When the cleavage of the Al–O bond by H₃PO₄ in water for the AlF₂(H₂O)-OAl(OH)₂(H₂O) cluster model of Al₂O₃ (3 further explicit waters, etchant at 1 mol/L, a path on which the metal first binds the new group) is calculated with LC-ωPBE-D3(BJ)/SMD//B3LYP-D4 (remark: this method missed its lab check; the metal has fewer neighbors than in many solids, so may react far more easily than its film; the metal may hold too few waters; ωB97M-V's barriers on metals are below measured ones; forms with a further bridge, which can be much lower, were left out), the log10(k_Eyring/s⁻¹) per bond at 25 °C with 1 mol/L etchant is 6.1.